Simulation summary

We ran r2SCAN+SOC on the tetragonal Au2 Cu1 (001) surface [I4/mmm] (t_film = 11.0 Å) (remark: doubtful) and found that its WF is 5.05 eV.
When the (11-20) surface of RbAlPH [P63mc] (5.9 Å film) is calculated with PBEsol, the specific surface energy is 0.55 J/m^2.
We ran MACE-MPA-0 (machine-learned potential) on tetragonal Ir1 Nd1 P1 [I41md] and found that its mean atomic volume is 19.8 Å^3/atom.
When the neutral point defect Mo_Al (next to 6 Al, 3 Mo and 3 Nb) in trigonal Al1 C2 Mo1 Nb2 [P3m1] (48-atom supercell) is calculated with r²SCAN, the density of states within about 0.4 eV of the Fermi energy is 0.410 states/eV per atom.
When Ag3In2GaSe6 [C2/m] is calculated with HSE06, the density of states within about 0.4 eV of the Fermi energy is 0.202 states/eV per atom.
We ran HSE06 on the (010) surface of YWN3 [Ama2] (21.7 Å film) and found that its computed lowest direct band-gap energy E_dir is 2.673 eV.
When the point defect Mo_Si in trigonal titanium disilicide [P3212] (1/18 substitution) is calculated with r²SCAN, the density of states within about 0.4 eV of the Fermi energy is 0.448 states/eV per atom.
We ran optB88-vdW on the monoclinic Ag1 Au3 Sn1 (110) surface [C2/c] (t_film = 9.1 Å) and found that its WF is 4.65 eV.
We ran r2SCAN+D3(BJ)-ATM on the tetragonal Al2 Ti1 V1 (100) surface [I4/mmm] (t_film = 5.8 Å) (remark: doubtful) and found that its magnetic moment per atom is 0.10 μ_B/atom.
We ran r²SCAN on trigonal Co3 Pd2 [P3m1] and found that its density of states within about 0.4 eV of the Fermi energy is 0.787 states/eV per atom, its spin polarization ratio near the Fermi energy is -66.40 % and its maximum spin magnetic moment on a single atom is 2.179 μB.
We ran HISS on orthorhombic Ge1 Pr1 Si1 [Imma] (remark: doubtful: the cells may differ in a second way, such as a distortion that only some of them made, so their differences needn't come from the stated change) and found that its magnetic moment per atom is 0.67 μ_B/atom.
We ran SG4 on the monoclinic cadmium metastannate (010) surface [P21/m] (t_film = 8.1 Å) (remark: doubtful: it includes the strain energy of another functional's geometry) and found that its specific surface energy is 1.11 J/m^2.
We ran r²SCAN on the orthorhombic Al1 Ga1 N2 (010) surface [Pna21] (t_film = 15.7 Å) and found that its ionisation energy is 6.09 eV.
We ran SevenNet-l3i5 (machine-learned potential) on hexagonal Ga1 Hf1 Ru1 [P-62m] and found that its elastic constant C44 is 36.73 GPa, its polycrystalline Poisson's ratio ν (Hill average) is 0.422, its isotropic aggregate V_P is 4.356 km/s, its v_t (polycrystal) is 1.602 km/s and its elastic Debye temperature θ_D is 213.3 K.
We ran PET-OMat-S (machine-learned potential) on monoclinic Ag1 Co1 La2 [P21/m] (remark: doubtful: it relaxed to a cell whose proportions differ from the given one's by over 8%; without LO-TO splitting) and found that its ω_max(Γ) is 139 cm^-1.
When the monoclinic Cu4 Pd1 (010) surface [C2/m] (t_film = 3.7 Å) is calculated with r²SCAN, the density of states within about 0.2 eV of the Fermi energy is 0.335 states/eV per atom.